{"compound": "trigonal ordered Sn₁.₅Si₁.₅C", "space_group": "P3m1", "method": "MS2", "DOS within ~0.2 eV of E_F [states/eV per atom]": 0.342}
{"compound": "Sr2SnNbO6", "space_group": "P4/mmm", "method": "r²SCAN", "DOS within ~0.2 eV of E_F [states/eV per atom]": 0.357}
{"compound": "cubic SnTa₃", "space_group": "Pm3̄n", "method": "LDA", "DOS within ~0.2 eV of E_F [states/eV per atom]": 1.192}
{"compound": "rhombohedral Co₂RhIr", "space_group": "R3̄m", "method": "GGA-PBEsol", "DOS within ~0.2 eV of E_F [states/eV per atom]": 1.440, "Fermi-surface average of v_F [10⁵ m/s]": 3.534, "spin polarisation of the electronic states near the Fermi level [%]": -11.71, "maximum site-projected spin moment [μ_B]": 1.511}
{"compound": "tetragonal CdSnSe₂", "space_group": "P4/mmm", "system": "+2.4% uniaxial strain along [001]", "method": "MS2", "remark": "doubtful: the differences between the cells may be largely numerical noise or rounding", "DOS within ~0.2 eV of E_F [states/eV per atom]": 0.197}
{"compound": "tetragonal TaSbSe₅", "space_group": "I4mm", "method": "GGA-PBE", "DOS within ~0.2 eV of E_F [states/eV per atom]": 0.458}
{"compound": "GdFePt", "space_group": "Imma", "method": "r²SCAN", "DOS within ~0.2 eV of E_F [states/eV per atom]": 0.690, "spin polarisation of the electronic states near the Fermi level [%]": -26.19, "maximum site-projected spin moment [μ_B]": 6.683}
{"compound": "RbSbP2", "space_group": "Fd-3m", "method": "LDA", "DOS within ~0.2 eV of E_F [states/eV per atom]": 0.885}
{"compound": "BaIn2Al2", "space_group": "Imm2", "system": "+3.6% biaxial strain in the (001) plane, other dimensions held", "method": "r2SCAN+D3(BJ)", "DOS within ~0.2 eV of E_F [states/eV per atom]": 0.291}
{"compound": "CoNiSi4", "space_group": "P4/mmm", "system": "+2% uniaxial strain along [001], other dimensions held", "method": "GGA-PBE", "DOS within ~0.2 eV of E_F [states/eV per atom]": 0.217, "E_strain [meV/atom]": 3.062, "σ_uniaxial (tensile > 0) [GPa]": 4.089}
{"compound": "tetragonal Zn₂Mg₆CN", "space_group": "P4/mmm", "system": "-1.6% biaxial strain in the (100) plane", "method": "r²SCAN", "DOS within ~0.2 eV of E_F [states/eV per atom]": 0.317}
{"compound": "GeSn5", "space_group": "I-4m2", "system": "at 1 GPa", "method": "LDA", "remark": "doubtful", "DOS within ~0.2 eV of E_F [states/eV per atom]": 0.043}
{"compound": "hexagonal Pt₆RhIr", "space_group": "P6̄m2", "method": "GGA-PBEsol", "DOS within ~0.2 eV of E_F [states/eV per atom]": 1.836}
{"compound": "trigonal Zn₂Sb₂O₅", "space_group": "P3̄m1", "system": "on the lattice of Cd2Sb2O5", "method": "rev-vdW-DF2", "remark": "doubtful", "DOS within ~0.2 eV of E_F [states/eV per atom]": 0.045}
{"compound": "PbCdTe2", "space_group": "R-3m", "system": "-2.4% uniaxial strain along [0001]", "method": "GGA-PBEsol", "DOS within ~0.2 eV of E_F [states/eV per atom]": 0.112}
{"compound": "orthorhombic SnSi₃CGe₃", "space_group": "Pmm2", "system": "-1.2% biaxial strain in the (001) plane", "method": "PBEsol+D3(BJ)", "DOS within ~0.2 eV of E_F [states/eV per atom]": 0.123}
{"compound": "rhombohedral SnAu₂Ag", "space_group": "R3m", "system": "on the lattice of AgCu2Sn", "method": "GGA-PBE", "DOS within ~0.2 eV of E_F [states/eV per atom]": 0.219}
{"compound": "B11 CuTi", "system": "at 6 GPa", "method": "GGA-PBEsol", "DOS within ~0.2 eV of E_F [states/eV per atom]": 0.574, "Fermi-surface average of v_F [10⁵ m/s]": 3.927, "temperature of fusion (T_fus) [K]": 1314, "measured": "CuTi (P4/nmm) at ambient pressure: melting point = 982 °C"}
{"compound": "trigonal MoSiC₂", "space_group": "P3m1", "system": "+1.6% biaxial strain in the (10-10) plane", "method": "LDA", "DOS within ~0.2 eV of E_F [states/eV per atom]": 0.413, "E_strain [meV/atom]": 7.228, "direction-averaged in-plane stress σ_ip (positive for tension) [GPa]": 7.035}
{"compound": "tetragonal AgCs₂AsBr₆", "space_group": "P4/mmm", "method": "revTPSS", "DOS within ~0.2 eV of E_F [states/eV per atom]": 0.132}
{"compound": "hexagonal WAsI", "space_group": "P6̄m2", "system": "at 1 GPa", "method": "r²SCAN", "DOS within ~0.2 eV of E_F [states/eV per atom]": 0.756}
{"compound": "CaPd2Si2", "space_group": "I4/mmm", "system": "at 6 GPa", "method": "r²SCAN", "DOS within ~0.2 eV of E_F [states/eV per atom]": 0.490}
{"compound": "trigonal PbGe₂ZrTe₅", "space_group": "P3m1", "method": "LDA", "DOS within ~0.2 eV of E_F [states/eV per atom]": 0.236}
{"compound": "monoclinic CrFeSiGe", "space_group": "P2₁", "system": "-0.5% biaxial strain in the (100) plane", "method": "LDA", "DOS within ~0.2 eV of E_F [states/eV per atom]": 0.836, "spin polarisation of the electronic states near the Fermi level [%]": -22.82, "maximum site-projected spin moment [μ_B]": 0.834}